DFT results

bare β-Si3N4(0001), surface N atom (bonded to 2 Si, and to Si of the adsorbate; 0.1 Å below the adsorbate-free surface's top heavy atom) beside reacted SiMe2(NMe2)2 (split into C6H17N2Si (on N and Si) and H (on N)), coverage 0.67 per nm²; HSE06 ΔSCF on r2SCAN+rVV10 geometries (remark: its lab check passed, but had no case like this; the surface is metastable, as it has a lower form; other products may be lower); N 1s BE (vs. E_vac of the adsorbate-free surface, one-point calibration to experiment): 403.22 eV; nitrogen 1s core-electron binding energy shift (ΔCEBE) from the same level in the substrate: 0.56 eV
amorphous 1:3:6 indium-gallium-zinc oxide, O atom (bonded to 1 Ga and 2 Zn; 2.98 Å from the defect) at an O vacancy (charge 0; the missing O was bonded to 1 Ga and 3 Zn; nearest metals Zn at 1.4 Å, Ga at 1.6 Å, Zn at 2.4 Å, Zn at 2.6 Å and Zn at 3.3 Å); HSE06 on r2SCAN geometries (remark: such values missed their lab check; a learned potential made the glass; includes a lasting rearrangement of the glass); ¹⁷O C_Q: 4.91 MHz
tetragonal Mo2N [I4_1/amd, no. 141], interstitial magnesium diffusion; RPBE on r2SCAN geometries (remark: not checked against measurements; the host's order may not be its lowest; the perfect host can distort, which makes this less sure; a lower path may be missing); barrier to long-range 3D migration: 0.66 eV; formation energy of the highest transition state for Mg migration, referenced to bulk Mg: 6.09 eV
[Fe(C2O4)(OH)(H2O)3]⁻(aq), octahedral, quintet, ligand bound by 2 carboxyl O; ligand, in any protonation state: oxalate; ωB97M-V/SMD//B3LYP-D4 with no outer waters; E_HOMO: -7.865 eV; E(LUMO) (may correspond to a diffuse state): 0.669 eV; continuum solvation free energy ΔG_solv: -438.7 kJ mol⁻¹; dipole moment μ about the centre of mass: 14.03 D
SiO2(101) (α-cristobalite, 4.9 single silanols/nm²), band of the antisymmetric C-H stretch of CH2 bonded to two C (one mode per cell) at the reacting site after the step Ru(chd)(CO)3 → Ru(chd)(CO)2* + CO (chd = 1,3-cyclohexadiene), 1.6 nm² cell; r2SCAN+rVV10 (remark: not checked against measurements; the product may have lower forms); I_IR per cell (E ⊥ surface): 2.6 km/mol
reaction NiCp(NO)* → Ni(NO)* + (Cp)* on Si-terminated NiSi2(111) precovered with 15.6 Ni per nm², 1.15 nm² cell; optB88-vdW//rev-vdW-DF2 (remark: the same calculation in rev-vdW-DF2 missed its lab check on clean surfaces' barriers; the surface itself rearranges); transition-state energy relative to the adsorbed reactant: 0.57 eV; transition-state energy relative to the gas-phase reactant: -1.88 eV
amorphous indium gallium oxide with an atomic In:Ga ratio of 2:1, O atom (neighbours Ga at 1.88 Å (which has 4 O), In at 2.18 Å (5 O), In at 2.19 Å (6 O), In at 2.22 Å (5 O); 3.11 Å from the defect) at interstitial H (charge -1; as H on metal; nearest metals In at 1.9 Å, In at 2.3 Å, Ga at 3.0 Å, Ga at 3.1 Å and In at 3.2 Å); LAK on r2SCAN geometries (remark: such values missed their lab check; a learned potential made the glass; usually not the lowest form at this charge); ¹⁷O C_Q: -2.30 MHz; asymmetry parameter η of the electric field gradient tensor: 0.75
amorphous 5:1:3 indium-gallium-zinc oxide, In atom (bonded to 5 O at 2.08 to 2.22 Å), defect-free, quenched sample 6; HSE06 on r2SCAN geometries (remark: such values missed their lab check, which had only other elements; a learned potential made the glass); quadrupole coupling constant C_Q of ¹¹⁵In: 113 MHz
2D Ga2S3 monolayer of the α-In2Se3 structure type, at -1% biaxial strain, uniform polarization reversal at fixed lattice, starting with the fourfold metal below and sixfold above, s is the path length over all atoms; r2SCAN+rVV10 (remark: not checked against measurements); out-of-plane offset of the central anion from the metals' mean height, positive upward, at s = 0.3 Å: 0.32 angstrom; out-of-plane offset of the central anion from the metals' mean height, positive upward, at s = 0.58 Å: 0.30 angstrom; out-of-plane offset of the central anion from the metals' mean height, positive upward, at s = 0.86 Å: 0.25 angstrom; out-of-plane offset of the central anion from the metals' mean height, positive upward, at s = 1.14 Å: 0.20 angstrom; out-of-plane offset of the central anion from the metals' mean height, positive upward, at s = 1.42 Å: 0.13 angstrom; out-of-plane offset of the central anion from the metals' mean height, positive upward, at s = 1.69 Å: 0.07 angstrom
HBr-adsorbed rutile SnO2(110) (surface density 4.7 HBr nm⁻², no preadsorbed species), removal of one surface atom as H2O(g), 1.29 nm² cell; RPBE//r2SCAN+rVV10 (remark: not checked against measurements; an upper bound; sensitive to the slab's thickness); lowest-energy removal cost among the sites examined, any ligands taken off the surface: 0.73 eV
tetragonal ordered In0.5Al0.5P [P-4m2, no. 115], nitrogen at an interstitial site (N_i), in the growth that favours it most, with chemical potentials relative to the elements of -1.76 eV for N; r2SCAN with HSE06 band edges (remark: a lower state may be missing; not checked against measurements); defect formation energy at the valence band maximum (q = +2): 3.48 eV; defect formation energy at the valence band maximum (q = +1): 3.10 eV; defect formation energy at the valence band maximum (q = 0): 3.52 eV; defect formation energy at the valence band maximum (q = -1): 4.58 eV; defect formation energy at the valence band maximum (q = -3): 9.76 eV; formation energy with the Fermi level at midgap: 3.45 eV
reaction CH3OH* → CH3O* + H* on Ir(111) precovered with 1.9 hfac per nm², 1.61 nm² cell, hfac: hexafluoroacetylacetonate; rev-vdW-DF2 (remark: this method missed its lab check on clean surfaces' barriers; the barrier may be too high, as the path starts above the reactants' lowest state; any barrier to entering the layer is left out); transition-state energy relative to the gas-phase reactant: 0.11 eV
H3O⁺-assisted cleavage of the Zr–O bond by HF in water for the Zr(OH)F2-OZr(OH)3 cluster model of ZrO2, 3 further explicit waters, etchant at 1 mol/L, its parts already together, a path on which the metal first binds the new group; ωB97M-V/SMD//B3LYP-D4 (remark: this method missed its lab check; includes the metal's uptake of water; the metal may hold too few waters; forms with a further bridge, which can be much lower, were left out); ΔG_RC relative to isolated reactants (T = 25 °C): -148.1 kJ mol⁻¹; ΔG‡(TS1) vs. separated reactants (Zr–F formation, 25 °C): -120.8 kJ mol⁻¹; ΔG for forming the first intermediate, with the bond unbroken and a new non-water ligand on the metal, from the separate reactants at 25 °C: -185.4 kJ mol⁻¹; Gibbs free energy of TS2 (2 H transfers) relative to the separated reactants at 25 °C: -139.9 kJ mol⁻¹; relative free energy of the bond-intact second intermediate bearing a new non-aqua ligand on the metal (25 °C, sum of isolated reactants set to zero): -190.8 kJ mol⁻¹; Gibbs energy ΔG of the Zr–O bond-breaking transition state TS3 at 25 °C referenced to infinitely separated reactants: -135.9 kJ mol⁻¹
beta-Ga2O3 [C2/m], Re on Ga's site, on the Ga site with 4 O neighbours at a mean 1.84 Å, net spin 0 μB at charge +4 and 1 μB at charge +3, in a metastable form at charge +3; hybrid DFT (HSE06) (remark: such values missed their lab check); lattice relaxation energy in charge state +4, starting from the relaxed structure of charge state +3: 1.32 eV; lattice relaxation energy in charge state +3, starting from the relaxed structure of charge state +4: 1.64 eV
clean anatase TiO2(101), surface Ti atom (bonded to 5 O, and to C of the adsorbate; 0.7 Å below the adsorbate-free surface's top heavy atom; one of 2 alike) beside intact adsorbed MgCp2, coverage 0.86 per nm²; r2SCAN on r2SCAN+rVV10 geometries (remark: partly dissociated, with a bond stretched by over 18%); ground-state Bader charge of Ti: 2.26 e; initial-state ΔBE(Ti 2p3/2) range across like atoms (max − min): 0.07 eV
GeSe with an amorphous structure, reaction Ge-Se + CH3OH → Ge-OCH3 + H-Se of one molecule with one Ge-Se bond, at one 2.36 Å bond picked for a low transition state, with the attacked Ge bonded to 4 Se, and the leaving Se to 2 Ge at an angle of 97° to the bond, with the molecule beside it, before it reacts; r2SCAN+rVV10 (remark: a learned potential made the glass); Bader effective charge of the Ge being attacked: 0.96 e; atoms-in-molecules (AIM) net charge of the leaving selenium: -0.50 e; Bader charge of the molecule-derived O: -1.20 e; partial charge (Bader) on the transferred H: 0.60 e